MACE-MPA-0 (machine-learned potential) predicts that Al2 Cu1 Ir2 Ni1 [P4mm] (-1.2% uniaxial strain along [110]) has an energy relative to the unstrained cell of 1.436 meV/atom and a uniaxial stress, positive in tension of -2.945 GPa.

DFT (LDA) predicts that zinc-blende GaSb (-2.4% biaxial strain in the (001) plane) has an energy relative to the unstrained cell of 9.539 meV/atom and a mean in-plane stress, positive in tension of -2.354 GPa.

PET-OMAD-S (machine-learned potential) gives La1 O1 S1 [Cmce] (-3.6% biaxial strain in the (010) plane, other dimensions held) an energy relative to the unstrained cell of 28.11 meV/atom and a mean in-plane stress, positive in tension of -6.869 GPa.

DFT (r2SCAN) predicts that SiC2N4 [Pn-3m] (+3.6% biaxial strain in the (111) plane) (remark: doubtful: two programs disagree under PBEsol) has an energy relative to the unstrained cell of 1.736 meV/atom.